1. Fe3Ni (P2/m): HSE06 M_tot per cell 38.66 Bohr magnetons, highest spin moment of any atom 3.094 Bohr magnetons
2. Li3IrO4 (P-1), neutral vacancy on the Li sublattice (V_{Li}) (site 1 of 2), 32 atoms per supercell: LDA (remark: doubtful: the moment doesn't fit the electron count, so bands are partly filled on this k-mesh) M_tot per cell 0.517 Bohr magnetons, highest spin moment of any atom 0.810 Bohr magnetons
3. LaO2 (Immm), Ba dopant on a La site (Ba_{La}), 1 of 10 replaced: HSE06 (remark: doubtful) M_tot per cell 1 Bohr magnetons
4. CsRbAg2HfSe4 (P2), Ta dopant on a Hf site (Ta_{Hf}), 1 of 4 replaced: MS0 (remark: doubtful: the moment doesn't fit the electron count, so bands are partly filled on this k-mesh) M_tot per cell 0.836 Bohr magnetons, highest spin moment of any atom 0.482 Bohr magnetons
5. AlBiO4 (Cmmm), neutral vacancy on the Al sublattice (V_{Al}), 24 atoms per supercell: r2SCAN M_tot per cell 3 Bohr magnetons, highest spin moment of any atom 0.558 Bohr magnetons
6. YAgSSe (P21), As dopant on a Se site (As_{Se}), 1 of 8 replaced: PBEsol (remark: doubtful: the moment doesn't fit the electron count, so bands are partly filled on this k-mesh) M_tot per cell 0.844 Bohr magnetons, highest spin moment of any atom 0.170 Bohr magnetons
7. TiSnS2Se2 (P-3m1), Nb dopant on a Ti site (Nb_{Ti}), 1 of 4 replaced: SCAN (remark: doubtful) M_tot per cell 1 Bohr magnetons, highest spin moment of any atom 0.474 Bohr magnetons
8. MgMnCr4Se8 (I-4m2), Cd dopant on a Cr site (Cd_{Cr}), 1 of 8 replaced: r2SCAN+rVV10 M_tot per cell 30 Bohr magnetons, highest spin moment of any atom 4.307 Bohr magnetons
9. MoSCl3 (P-1), As dopant on a S site (As_{S}), 1 of 8 replaced: r2SCAN+rVV10 M_tot per cell 7 Bohr magnetons, highest spin moment of any atom 0.767 Bohr magnetons
10. Cu2Ti3O8 (C2/m), Sb substituting for Ti (site 1 of 2), 1 in 6: r2SCAN+D3(BJ)-ATM (remark: not the ground state) M_tot per cell 3 Bohr magnetons, highest spin moment of any atom 0.569 Bohr magnetons
11. KNaSmNbO5 (P4/nmm), neutral Na vacancy, 36-atom cell: PBEsol M_tot per cell 19 Bohr magnetons, highest spin moment of any atom 4.863 Bohr magnetons
12. AlNbO4 (C2/c), neutral H interstitial (H_{i}), 24 atoms per supercell: rev-vdW-DF2 M_tot per cell 1 Bohr magnetons, highest spin moment of any atom 0.571 Bohr magnetons
13. In2Al3P5 (Cm), neutral In-on-P antisite defect (In_{P}) (site 5 of 5), 30 atoms per supercell: r2SCAN M_tot per cell 1.998 Bohr magnetons, highest spin moment of any atom 0.355 Bohr magnetons
14. quartz-type GeO2, Pd dopant on a Ge site (Pd_{Ge}), 1 of 9 replaced: AM05 M_tot per cell 2 Bohr magnetons, highest spin moment of any atom 0.832 Bohr magnetons
15. USbTe (P4/nmm), neutral vacancy on the U sublattice (V_{U}), 24 atoms per supercell: r2SCAN (remark: doubtful) M_tot per cell 16.74 Bohr magnetons
16. InGa3Al2P6 (C2), neutral P interstitial, 36-atom cell: r2SCAN+D3(BJ)-ATM M_tot per cell 1 Bohr magnetons, highest spin moment of any atom 0.192 Bohr magnetons
17. Be3Zn3SeTe5 (P3m1), I dopant on a Te site (I_{Te}) (site 5 of 5), 1 of 15 replaced: HSE06 (remark: doubtful) M_tot per cell 0.500 Bohr magnetons, highest spin moment of any atom 0.031 Bohr magnetons
18. Sr3BSbO3 (P63/mmc), Ge dopant on a Sb site (Ge_{Sb}), 1 of 6 replaced: r2SCAN+rVV10 M_tot per cell 1 Bohr magnetons, highest spin moment of any atom 0.514 Bohr magnetons
19. zinc-blende BeSe (F-43m), Rh substituting for Be, 1 in 27: MS0 M_tot per cell 3.001 Bohr magnetons, highest spin moment of any atom 1.704 Bohr magnetons
20. Ta2O5 (Pmmn), Ge substituting for O (site 1 of 3), 10% Ge: r2SCAN (remark: doubtful: the moment doesn't fit the electron count, so bands are partly filled on this k-mesh) M_tot per cell 0.857 Bohr magnetons, highest spin moment of any atom 0.299 Bohr magnetons
21. PbCO2Cl (C2/m), P dopant on a C site (P_{C}), 1 of 8 replaced: optB86b-vdW M_tot per cell 1 Bohr magnetons
22. wurtzite ZnSe, Sb dopant on a Se site (Sb_{Se}), 1 of 18 replaced: PBEsol (remark: doubtful) M_tot per cell 0.500 Bohr magnetons, highest spin moment of any atom 0.099 Bohr magnetons
23. SnGeSi2O8 (P2), Fe dopant on a Sn site (Fe_{Sn}), 1 of 4 replaced: r2SCAN+rVV10 M_tot per cell 4 Bohr magnetons, highest spin moment of any atom 3.092 Bohr magnetons
24. H6PNO4 (I-42d), C dopant on a N site (C_{N}), 1 of 4 replaced: r2SCAN M_tot per cell 1.001 Bohr magnetons, highest spin moment of any atom 0.217 Bohr magnetons